Computed values

cubic TiV in #221 by GGA-PBE (remark: doubtful) → density 5.393 g/cm³, mean distance to the nearest neighbour 2.704 Å, lattice constant a 3.122 Å, shortest distance from V to another atom 2.704 Å
tetragonal RbAgO in #139, (001)-plane biaxial strain: -0.5% by GGA-PBEsol (remark: doubtful) → hole mass (harmonic mean over directions) 3.556 m_e